Computed values

According to DFT (LDA), Ge substituting for In in La2Sc2In2O (I4/mmm) (1 in 10) has a density of states N(E) averaged over approximately EF ± 0.4 eV of 0.703 states/eV per atom.

According to PET-OMat-S (machine-learned potential), the (0001) surface of Pt3Au2 (R-3m) (11.6 Å film) has a surface energy of 1.36 J/m².

According to DFT-r2SCAN, a neutral Sb vacancy in Heusler MnNi2Sb (Fm-3m) (32-atom cell) has a density of states N(E) averaged over approximately EF ± 0.4 eV of 0.519 states/eV per atom, a spin polarization near the Fermi level of -16.70 % and a max. atomic spin moment ms of 4.005 μB.

According to r²SCAN+rVV10, Mg2SeI2 (R-3m) has a calculated Eg^dir of 3.621 eV.